r2SCAN meta-GGA predicts that HfAgGe2 [P4/nmm, #129] has a calculated band gap of 0.00 eV. r2SCAN meta-GGA gives NiPd2Sb4 [C2/m, #12] an energy of formation of -0.31 eV per atom. r2SCAN+U gives YNiO3 [R-3c] a field gradient Vzz (Y) of 10.1 ×10²¹ V/m², a field gradient's asymmetry (Y) of 0.00, a field gradient Vzz (Ni) of -0.76 ×10²¹ V/m², a field gradient's asymmetry (Ni) of 0.00, a quadrupole coupling size (Ni) of 2.97 MHz and a highest NQR line (Ni) of 1.49 MHz. r2SCAN+U predicts that K3MoO4 [Pmn2_1, #31] has an effective density of valence states at 300 K of 7.7e+20 per cm³ and a distance to the next valence band of its spin of 0.00 eV. r2SCAN+rVV10 predicts that C14H15NO [P-1, #2] has an energy above hull of 199 meV/atom, a cohesive energy of 4.92 eV/atom and a density of 1.33 g/cm³. r2SCAN meta-GGA gives Li3Zn(CO3)(PO4) [P2_1, #4] a distance to the next valence band of 0.00 eV. r2SCAN meta-GGA gives Au [R-3m] a colour CIELAB (L*) of 80, a colour CIELAB (a*) of 22, a colour CIELAB (b*) of 15 and a colour CIELAB (C*) of 27. r2SCAN meta-GGA gives Sr4Cu3Ag [Pmm2, #25] a mean Bader basin volume (Sr) of 23.8 Å³, a mean Bader basin volume (Cu) of 33.2 Å³ and a mean Bader basin volume (Ag) of 38.1 Å³.